When La3Pb (Pm-3m) is calculated with DFT-r2SCAN, the net magnetic moment μ is 0.3 μB per atom.